Task: estimate the r2SCAN+rVV10 result for the band of the bend of OH bonded to Si (mixed with the Si-O stretch of OH bonded to Si; motion of the slab's own bonds; 3 modes per cell) at the reacting site before the step O-H* + Si(nPr)(OMe)3 → O-Si(nPr)(OMe)2* + MeOH on hydroxylated (101) face of α-cristobalite SiO2 with 4.9 OH nm⁻² present as single silanols (cell area 1.6 nm²).
Answer: share of the assigned vibration in the band 60 %